Sr2MgMn2Bi2O2 in I4/mmm, No. 139
functional: DFT (r2SCAN)
D_calc: 6.77 g cm⁻³
formation energy ΔE_cp relative to the most competing phases: 49 meV per atom
cohesive energy (E_coh): 3.98 eV atom⁻¹

Ti8Co16Ga3Ge4C2 in I4/mmm, No. 139
functional: DFT (r2SCAN)
net magnetic moment μ: 0.45 μB per atom

LiC2O4(BF4) in Cm, No. 8
functional: DFT (r2SCAN)
enthalpy of formation: -2.25 eV atom⁻¹

β-tridymite SiO2 in P63/mmc
functional: DFT (r2SCAN)
theoretical bandgap energy: 6.06 eV
experimental value: SiO2 (amorphous): band gap = 8.9 eV (approximate)

OsO2 in P21/c
functional: DFT (PBEsol)
D_calc: 11.82 g cm⁻³
D(E_F): 0.62 per eV per atom
experimental value: OsO2 (tetragonal, P42/mnm): density = 11.4 g/cm³ (298 K)

ScMn6Al2Ge4 in P6/mmm
functional: DFT (r2SCAN)
enthalpy of formation: -0.23 eV atom⁻¹

CuScW2O8 in C2/c, No. 15
functional: hybrid DFT (HSE06)
volume per atom: 11.6 Å^3/atom

samarium ditelluride in P4/nmm, No. 129
functional: r²SCAN+rVV10
volume per atom: 30.0 Å^3/atom

Ni3Tl in I4/mmm, No. 139
functional: r²SCAN+rVV10
enthalpy of formation: 0.18 eV atom⁻¹

K2Mn(BO3)2 in R-3m, No. 166
functional: hybrid DFT (HSE06)
theoretical bandgap energy: 2.25 eV

CaNiIn4 in Cmcm, No. 63
functional: DFT (PBE)
net magnetic moment μ: 0.00 μB per atom

BaSbO2(OH)3 in P1, No. 1
functional: r²SCAN+rVV10
D_calc: 5.35 g cm⁻³
formation energy ΔE_cp relative to the most competing phases: 49 meV per atom
cohesive energy (E_coh): 4.37 eV atom⁻¹